When TiMoCu [P4/nmm, No. 129] is calculated with PET-OMat-S (machine-learned potential), the energy of formation is -0.17 eV per atom.

We ran DFT-HSE06 on V2MoCr [Fm-3m, No. 225] and found that its energy of formation is 0.19 eV per atom.

We ran r2SCAN+rVV10 on Mo3Ir [Pm-3n, No. 223] (remark: doubtful: it includes the strain energy of another functional's geometry) and found that its energy of formation is -0.10 eV per atom.

When MgGeZn2SO3 [Pmm2, No. 25] is calculated with DFT-r2SCAN, the energy of formation is -1.45 eV per atom.

When WAu2Ag [P4/mmm, No. 123] is calculated with r2SCAN+SOC, the energy of formation is 0.23 eV per atom.

When HfZrLiZn [P4mm] is calculated with DFT (LDA) (remark: doubtful: it includes the strain energy of another functional's geometry), the energy of formation is 0.06 eV per atom.

When In3BAs3Sb [Pm, No. 6] is calculated with DFT-PBEsol, the energy of formation is 0.13 eV per atom.

We ran DFT-r2SCAN on Ga6P3AsSb2 [P3m1] and found that its energy of formation is -0.34 eV per atom.

We ran DFT-PBEsol on LiYS2 [I41/amd] and found that its energy of formation is -1.91 eV per atom.

We ran DFT-PBEsol on Nb2Rh [I4/mcm, No. 140] and found that its energy of formation is -0.26 eV per atom.

When HfZrS2Se2 [C2/m] is calculated with MS-B86bl (remark: doubtful: it includes the strain energy of another functional's geometry), the energy of formation is -1.42 eV per atom.

When CoAuAgIn2 [P3m1, No. 156] is calculated with MACE-MPA-0 (machine-learned potential), the energy of formation is 0.06 eV per atom.

When Ga2AlN2As [P3m1, No. 156] is calculated with DFT-HSE06, the energy of formation is -0.36 eV per atom.

We ran PET-OMat-S (machine-learned potential) on BaRhIrSn2 [I-4m2, No. 119] and found that its energy of formation is -0.49 eV per atom.

When TiTaCSi [Pmm2, No. 25] is calculated with vdW-DF2, the energy of formation is -0.20 eV per atom.

We ran SCAN+rVV10 on NaTlSe2 [P-6m2] and found that its energy of formation is -0.62 eV per atom.

We ran DFT-r2SCAN on Co4MnNi3B4 [Amm2, No. 38] and found that its energy of formation is -0.26 eV per atom.

We ran DFT-PBEsol on Ag2MnPbTe4 [I-42m, No. 121] and found that its energy of formation is -0.02 eV per atom.

We ran AM05 on CaYAg2Ga4 [Amm2, No. 38] (remark: doubtful: it includes the strain energy of another functional's geometry) and found that its energy of formation is -0.48 eV per atom.

We ran DFT-r2SCAN on Zr2TiNi [P4/mmm, No. 123] and found that its energy of formation is -0.16 eV per atom.

We ran MS0 on CdZn5S4Se2 [P3m1, No. 156] (remark: doubtful: the cell isn't fully relaxed) and found that its energy of formation is -0.74 eV per atom.

We ran DFT (LDA) on BiAlF6 [R-3, No. 148] (remark: doubtful: it includes the strain energy of another functional's geometry) and found that its energy of formation is -3.18 eV per atom.

When Co6ZnGaSn4 [P6/mmm, No. 191] is calculated with DFT-r2SCAN (remark: doubtful), the energy of formation is 0.03 eV per atom.

We ran PET-OMat-S (machine-learned potential) on ordered YMn2Sn0.5Si1.5 [Amm2, No. 38] and found that its energy of formation is -0.51 eV per atom.

We ran SCAN on Cu4ZnSn [F-43m, No. 216] (remark: doubtful: it includes the strain energy of another functional's geometry) and found that its energy of formation is 0.03 eV per atom.

We ran WC on Sr2Ga3Al5 [P-4m2] and found that its energy of formation is -0.32 eV per atom.

When MgHfPd [P4/nmm, No. 129] is calculated with DFT-PBEsol, the energy of formation is -0.53 eV per atom.

We ran PET-MAD-S 1.6 (machine-learned potential) on ordered Hf0.5Zr0.5VSi [I4mm, No. 107] and found that its energy of formation is -0.78 eV per atom.

We ran DFT-r2SCAN on ordered Hf0.5Ti0.5C [P4/mmm, No. 123] (remark: doubtful: it includes the strain energy of another functional's geometry) and found that its energy of formation is -1.05 eV per atom.

We ran DFT-PBEsol on Al3NP2 [Imm2, No. 44] and found that its energy of formation is -0.73 eV per atom.

When LaRuCoB2 [I-4m2] is calculated with mBEEF, the energy of formation is -0.43 eV per atom.

We ran DFT (LDA) on Y2CuAgSn [Amm2, No. 38] and found that its energy of formation is -0.51 eV per atom.